## Zr3B4S (P-6m2)
DFT (r2SCAN) results
net moment: 0.0 μB per atom

## magnesium zinc antimonide MgZnSb2 (Pca21, orthorhombic)
DFT (r2SCAN) results
bulk modulus: 44 GPa